When BeMgTe2 (P41212) is calculated with r2SCAN+rVV10, the formation energy from the elements is -0.66 eV atom⁻¹.
When InCd7P16 (P1) is calculated with r2SCANh, the formation energy from the elements is -0.18 eV atom⁻¹.
When NiTiGe half-Heusler is calculated with r2SCAN+rVV10, the formation energy from the elements is -0.76 eV atom⁻¹.
When CaSr2ONH (Pnma) is calculated with HSE, the formation energy from the elements is -1.34 eV atom⁻¹.
When Zr3InS6 (P-31m) is calculated with r²SCAN, the formation energy from the elements is -1.60 eV atom⁻¹.
When CaSrBaTeO6 (R3) is calculated with HSE, the formation energy from the elements is -2.42 eV atom⁻¹.
We ran r²SCAN on Y3ZnPO3F2 (R-3m) and found that its formation energy from the elements is -3.36 eV atom⁻¹.
We ran r²SCAN on SrO (R-3m) and found that its formation energy from the elements is -2.91 eV atom⁻¹. Experimentally, SrO (Fm-3m) has a formation enthalpy of -592 kJ/mol, or -3.07 eV/atom (298 K).